DFT results

r²SCAN run on RbIBr6 in R-3m finished: strong-absorption onset (α = 10 μm⁻¹) = 1.114 eV, real refractive index (589 nm) = 2.003, real refractive index (193 nm) = 1.660, 193 nm extinction coefficient = 0.225
DFT-LDA run on SnLa4AsTe2 in P2/m (remark: doubtful: it includes the strain energy of another functional's geometry) finished: E_form = -1.4 eV/atom
HSE run on ZrY2O3 in P-3m1 (remark: doubtful: it includes the strain energy of another functional's geometry) finished: E_form = -2.7 eV/atom
r2SCAN+rVV10 run on GeBiS in C2/m finished: mass per unit volume = 6.455 g/cm3, average nearest-neighbor distance ⟨dNN⟩ = 2.425 Å, cell length a = 14.73 Å, unit-cell parameter b = 3.343 Å, length of lattice vector c = 7.130 Å, β angle of the conventional unit cell = 113.2 degrees